Computed values

Within HSE, Li in an interstitial position paired with Lu substituting for Hf in monoclinic hafnia (P2₁/c, No. 14) (remark: some electrons of Lu_Hf–Li_i(-2) may be the host's own) is found to have a net spin moment at charge -2 of 0 μB.
A Si vacancy paired with Hf substituting for Si in α-quartz silica (P3₂21, No. 154) was studied in HSE (remark: Hf_Si–v_Si can rearrange into a lower defect), where its net spin moment at charge 0 equals 0 μB.
Within HSE, La substituting for Zr paired with Cl substituting for O in m-zirconium dioxide is found to have a net spin moment at charge +4 of 0 μB, a net spin moment at charge +2 of 0 μB, a net spin moment at charge 0 of 0 μB and a net spin moment at charge -1 of 1 μB.
Within HSE, Si on Al's site next to interstitial H in alpha-Al2O3 (R-3c) (remark: Si_Al–H_i(-2) has rearranged away from the named sites) is found to have a net spin moment at charge -2 of 0 μB.